At the r2SCAN level, TiMo<sub>3</sub> in P2<sub>1</sub>/m shows an optical dielectric constant (real part, 633 nm) of -2.8 and an ε″(633 nm) of 31.